DFT results

Task: estimate the r2SCAN result for bcc Mo(211) under a thin melt-quenched SiC layer (layer of 44 atoms per nm², mean of 2 samples, 146 Å² surface cell) (remark: a learned potential made the layer).
Answer: mean interatomic distance of bonded Mo–C pairs linking added atoms and substrate 2.25 angstrom and mean interatomic distance of bonded Mo–Si pairs linking added atoms and substrate 2.73 angstrom